Computed values

BaLaAuTeSe2 (space group Cmcm) / r²SCAN + SOC / undoped electrical conductivity over relaxation time at 600 K: 1.1e-05 ×10¹⁸ per Ω m s
Ba₂Sc₂O₅ (space group P4/mmm) / r²SCAN + SOC / σ_a/τ (undoped, 900 K): 6e-05 ×10¹⁸ per Ω m s / σ_cc/τ at zero doping and T = 900 K: 3e-05 ×10¹⁸ per Ω m s
anti-Ruddlesden-Popper Ca₄Sb₂O / HSE06 + SOC / undoped electrical conductivity over relaxation time at 600 K: 7e-06 ×10¹⁸ per Ω m s
Ag₂SiSe₃ (space group P2₁/c) / r²SCAN + SOC (remark: The undoped crystal's own electrons and holes change the coefficient by 10 μV/K or more up to 10¹⁸ per cm³ at 900 K, and the second set's often at heavier doping and lower temperature too. Those values hang on the gap, and on giving electrons and holes the same relaxation time. r2SCAN usually makes a gap too narrow. HSE06 gives these bands a gap of 1.68 eV) / undoped electrical conductivity over relaxation time at 600 K: 0.00011 ×10¹⁸ per Ω m s
BiSb₃Te₆ (space group R3m) / r²SCAN + SOC (remark: The undoped crystal's own electrons and holes change the coefficient by 10 μV/K or more up to 10¹⁹ per cm³ at 300 K, up to 10¹⁹ at 600 K and up to 10²⁰ at 900 K, and the second set's often at heavier doping and lower temperature too. Those values hang on the gap, and on giving electrons and holes the same relaxation time. r2SCAN usually makes a gap too narrow. HSE06 gives these bands a gap of 0.13 eV) / σ_cc/τ at zero doping and T = 300 K: 0.21 ×10¹⁸ per Ω m s / σ_cc/τ at zero doping and T = 600 K: 1.2 ×10¹⁸ per Ω m s / σ_cc/τ at zero doping and T = 900 K: 2.5 ×10¹⁸ per Ω m s
indium monosulfide (space group P-6m2) / r²SCAN + SOC / undoped electrical conductivity over relaxation time at 600 K: 2.2e-05 ×10¹⁸ per Ω m s
Ba₂ZnHfS₅ (space group Cmc2₁) / r²SCAN + SOC (remark: The undoped crystal's own electrons and holes change the coefficient by 10 μV/K or more up to 10¹⁸ per cm³ at 900 K, and the second set's often at heavier doping and lower temperature too. Those values hang on the gap, and on giving electrons and holes the same relaxation time. r2SCAN usually makes a gap too narrow. HSE06 gives these bands a gap of 1.90 eV) / undoped electrical conductivity over relaxation time at 600 K: 1.4e-05 ×10¹⁸ per Ω m s
CdZn₃O₄ (space group P3m1) / r²SCAN + SOC (remark: The undoped crystal's own electrons and holes change the coefficient by 10 μV/K or more up to 10¹⁸ per cm³ at 600 K and up to 10¹⁹ at 900 K, and the second set's often at heavier doping and lower temperature too. Those values, of which some even have their sign reversed, hang on the gap, and on giving electrons and holes the same relaxation time. r2SCAN usually makes a gap too narrow. HSE06 gives these bands a gap of 1.70 eV) / undoped electrical conductivity over relaxation time at 300 K: 3.7e-05 ×10¹⁸ per Ω m s
Ca₃TeSe₂ (space group P-3m1) / HSE06 + SOC / undoped electrical conductivity over relaxation time at 900 K: 2.3e-05 ×10¹⁸ per Ω m s
SnAs₄Te₇ (space group P-3m1) / HSE06 + SOC / σ_cc/τ at zero doping and T = 300 K: 0.058 ×10¹⁸ per Ω m s / σ_cc/τ at zero doping and T = 600 K: 0.54 ×10¹⁸ per Ω m s / σ_cc/τ at zero doping and T = 900 K: 1.7 ×10¹⁸ per Ω m s
Bi₄GeTe₇ (space group P-3m1) / r²SCAN + SOC (remark: The undoped crystal's own electrons and holes change the coefficient by 10 μV/K or more up to 10¹⁹ per cm³ at 300 K, up to 10²⁰ at 600 K and up to 10²⁰ at 900 K, and the second set's often at heavier doping and lower temperature too. Those values hang on the gap, and on giving electrons and holes the same relaxation time. r2SCAN can close a real gap. HSE06 gives these bands a gap of 0.01 eV) / σ_cc/τ at zero doping and T = 300 K: 0.070 ×10¹⁸ per Ω m s / σ_cc/τ at zero doping and T = 600 K: 0.55 ×10¹⁸ per Ω m s
α-vanadium pentoxide / r²SCAN + SOC / σ_a/τ (undoped, 900 K): 3.7e-05 ×10¹⁸ per Ω m s / σ_cc/τ at zero doping and T = 900 K: 5.1e-05 ×10¹⁸ per Ω m s
Ba₂Cu₂O₅ (space group Pna2₁) / r²SCAN + SOC (remark: The undoped crystal's own electrons and holes change the coefficient by 10 μV/K or more up to 10¹⁹ per cm³ at 900 K, and the second set's often at heavier doping and lower temperature too. Those values, of which some even have their sign reversed, hang on the gap, and on giving electrons and holes the same relaxation time. r2SCAN usually makes a gap too narrow; The holes are so heavy that they may hop rather than move in bands, which the calculation assumes) / undoped electrical conductivity over relaxation time at 600 K: 3.7e-05 ×10¹⁸ per Ω m s
AlSiP (space group R3m) / r²SCAN + SOC / σ_a/τ (undoped, 600 K): 3.1e-05 ×10¹⁸ per Ω m s / σ_cc/τ at zero doping and T = 600 K: 6.3e-06 ×10¹⁸ per Ω m s
Sr3GeO (space group Pnma) / HSE06 + SOC / undoped electrical conductivity over relaxation time at 300 K: 1.3e-06 ×10¹⁸ per Ω m s
Cu₂CdGeSe₂S₂ (space group Fmm2) / HSE06 + SOC / σ_a/τ (undoped, 600 K): 4e-05 ×10¹⁸ per Ω m s / σ_a/τ (undoped, 900 K): 0.0038 ×10¹⁸ per Ω m s / σ_bb/τ at zero doping and T = 600 K: 3.5e-05 ×10¹⁸ per Ω m s / σ_bb/τ at zero doping and T = 900 K: 0.0033 ×10¹⁸ per Ω m s / σ_cc/τ at zero doping and T = 600 K: 4.1e-05 ×10¹⁸ per Ω m s / σ_cc/τ at zero doping and T = 900 K: 0.0038 ×10¹⁸ per Ω m s
Ge₄As₂Te₇ (space group R-3m) / r²SCAN + SOC (remark: The undoped crystal's own electrons and holes change the coefficient by 10 μV/K or more up to 10¹⁸ per cm³ at 300 K, up to 10¹⁹ at 600 K and up to 10²⁰ at 900 K, and the second set's often at heavier doping and lower temperature too. Those values hang on the gap, and on giving electrons and holes the same relaxation time. r2SCAN can close a real gap) / undoped electrical conductivity over relaxation time at 600 K: 3.4 ×10¹⁸ per Ω m s / undoped electrical conductivity over relaxation time at 900 K: 8.2 ×10¹⁸ per Ω m s
Li3Zn2Sn4 (space group P63/mmc) / HSE06 + SOC / σ_a/τ (undoped, 300 K): 230 ×10¹⁸ per Ω m s / σ_a/τ (undoped, 600 K): 230 ×10¹⁸ per Ω m s / σ_a/τ (undoped, 900 K): 240 ×10¹⁸ per Ω m s / σ_cc/τ at zero doping and T = 300 K: 100 ×10¹⁸ per Ω m s / σ_cc/τ at zero doping and T = 600 K: 100 ×10¹⁸ per Ω m s / σ_cc/τ at zero doping and T = 900 K: 100 ×10¹⁸ per Ω m s
Bi₂Ge₂Te₅ (space group R3m) / r²SCAN + SOC (remark: The undoped crystal's own electrons and holes change the coefficient by 10 μV/K or more up to 10¹⁹ per cm³ at 300 K, up to 10²⁰ at 600 K and up to 10²⁰ at 900 K, and the second set's often at heavier doping and lower temperature too. Those values, of which some even have their sign reversed, hang on the overlap, and on giving electrons and holes the same relaxation time. r2SCAN can close a real gap. HSE06 gives these bands no gap) / σ_cc/τ at zero doping and T = 300 K: 1.2 ×10¹⁸ per Ω m s / σ_cc/τ at zero doping and T = 600 K: 2.1 ×10¹⁸ per Ω m s / σ_cc/τ at zero doping and T = 900 K: 3.5 ×10¹⁸ per Ω m s
WMoSeS₃ (space group P3m1) / HSE06 + SOC / σ_cc/τ at zero doping and T = 600 K: 5.4e-06 ×10¹⁸ per Ω m s / σ_cc/τ at zero doping and T = 900 K: 0.00044 ×10¹⁸ per Ω m s